Crystal, Space group, Functional, Result
La₂CeSi₂, P4/mbm, r²SCAN, average La Bader charge 1.16 e; average Ce Bader charge 0.74 e; average Si Bader charge -1.53 e
C₁₀H₈N₂Se, P1̄, r2SCAN+rVV10, average C Bader charge 0.16 e; average H Bader charge 0.08 e; average N Bader charge -1.29 e; average Se Bader charge 0.32 e
C₁₄H₁₅N₃OS₂, P1̄, r2SCAN+rVV10, average C Bader charge 0.28 e; average H Bader charge 0.07 e; average O Bader charge -1.23 e; average N Bader charge -1.28 e; average S Bader charge 0.07 e
HgZnCoF₆, P3̄1c, r2SCAN+U, average Hg Bader charge 1.39 e; average Zn Bader charge 1.52 e; average Co Bader charge 1.55 e; average F Bader charge -0.74 e
Ni₅Pt₆Ga, Immm, r²SCAN, average Ni Bader charge 0.42 e; average Pt Bader charge -0.50 e; average Ga Bader charge 0.90 e
Hf₂Co₃Ni, R3̄m, r²SCAN, average Hf Bader charge 1.42 e; average Co Bader charge -0.66 e; average Ni Bader charge -0.87 e
LuOBr, R3̄m, r2SCAN+rVV10, average Lu Bader charge 2.13 e; average O Bader charge -1.43 e; average Br Bader charge -0.70 e
RbAgMnCl₄, P2₁/m, r2SCAN+U+rVV10, average Rb Bader charge 0.88 e; average Ag Bader charge 0.59 e; average Mn Bader charge 1.38 e; average Cl Bader charge -0.71 e
LaRh₃Sn₂, P6mm, r²SCAN, average La Bader charge 1.53 e; average Rh Bader charge -0.78 e; average Sn Bader charge 0.40 e
ScAgSn, F4̄3m, r²SCAN, average Sc Bader charge 1.58 e; average Ag Bader charge -1.11 e; average Sn Bader charge -0.48 e
PbCu₂(TeO₃)₂Cl₂, P2₁, r2SCAN+U, average Pb Bader charge 1.49 e; average Cu Bader charge 1.20 e; average Te Bader charge 2.34 e; average Cl Bader charge -0.69 e; average O Bader charge -1.20 e
Mg₂In, P6̄2m, r²SCAN, average Mg Bader charge 1.37 e; average In Bader charge -2.74 e
CuAu2Zn, P4/mmm, r²SCAN, average Cu Bader charge 0.36 e; average Au Bader charge -0.50 e; average Zn Bader charge 0.65 e
Tm5Ir3, P4/ncc, r²SCAN, average Tm Bader charge 1.45 e; average Ir Bader charge -2.42 e
NiPdF₆, R3̄, r2SCAN+U, average Ni Bader charge 1.57 e; average Pd Bader charge 1.92 e; average F Bader charge -0.58 e
ZrRhSn, P6̄2m, r²SCAN, average Zr Bader charge 1.63 e; average Rh Bader charge -1.50 e; average Sn Bader charge -0.12 e
Nb₅Ru₆Cu, Immm, r²SCAN, average Nb Bader charge 1.21 e; average Ru Bader charge -1.00 e; average Cu Bader charge -0.05 e
Rh₂ZnSn₂, P4/mbm, r²SCAN, average Rh Bader charge -0.75 e; average Zn Bader charge 0.35 e; average Sn Bader charge 0.58 e
Rb₂TiCl₂F₄, C2/m, r²SCAN, average Rb Bader charge 0.90 e; average Ti Bader charge 2.43 e; average Cl Bader charge -0.69 e; average F Bader charge -0.71 e
Ba₄Y₂Fe₂O₁₁, Pmc2₁, r2SCAN+U, average Ba Bader charge 1.57 e; average Y Bader charge 2.19 e; average Fe Bader charge 1.85 e; average O Bader charge -1.30 e
Sr₃In₈Ga₃, Immm, r²SCAN, average Sr Bader charge 1.35 e; average In Bader charge -0.37 e; average Ga Bader charge -0.36 e
Ba₃AuI₂, C2/m, r2SCAN+rVV10, average Ba Bader charge 1.24 e; average Au Bader charge -1.90 e; average I Bader charge -0.91 e
Hg₃Se₂Br₂, C2/m, r2SCAN+rVV10, average Hg Bader charge 0.52 e; average Se Bader charge -0.21 e; average Br Bader charge -0.58 e
Sr2CaPd4Zn3, P-4m2, r²SCAN, average Sr Bader charge 1.39 e; average Ca Bader charge 1.28 e; average Pd Bader charge -0.98 e; average Zn Bader charge -0.04 e
CaCoTeO₆, C2, r2SCAN+U, average Ca Bader charge 1.68 e; average Co Bader charge 1.70 e; average Te Bader charge 3.42 e; average O Bader charge -1.13 e
La₃RhBi, Cmcm, r2SCAN+rVV10, average La Bader charge 1.16 e; average Rh Bader charge -1.85 e; average Bi Bader charge -1.62 e
Ca₆Ag₅Si, Cmmm, r²SCAN, average Ca Bader charge 1.34 e; average Ag Bader charge -1.22 e; average Si Bader charge -1.93 e
Mg₃O(OH)₄, P3̄m1, r2SCAN+rVV10, average Mg Bader charge 1.76 e; average O Bader charge -1.50 e; average H Bader charge 0.56 e
YSc3Ga4, P4/mmm, r²SCAN, average Y Bader charge 1.39 e; average Sc Bader charge 1.37 e; average Ga Bader charge -1.38 e
La₂PdAu₃Sn₄, P4̄m2, r²SCAN, average La Bader charge 1.62 e; average Pd Bader charge -0.78 e; average Au Bader charge -1.14 e; average Sn Bader charge 0.25 e
U₂ClF₆, C2/m, r2SCAN+U, average U Bader charge 2.66 e; average Cl Bader charge -0.66 e; average F Bader charge -0.78 e
Mg14AlCrO16, Pmmm, r2SCAN+U, average Mg Bader charge 1.74 e; average Al Bader charge 2.57 e; average Cr Bader charge 0.91 e; average O Bader charge -1.74 e